crystal & space group & functional & result \\
\hline
PbSnCd$_{2}$PSb$_{3}$ & No. 1 & r²SCAN & average DOS within approximately ±0.2 eV of the Fermi level 0.042 states/eV per atom \\
Hg$_{3}$Zn$_{2}$MgSe$_{4}$Te$_{2}$ & No. 8 & SevenNet-l3i5 (machine-learned potential) & E$_{form}$ -0.5 eV per atom \\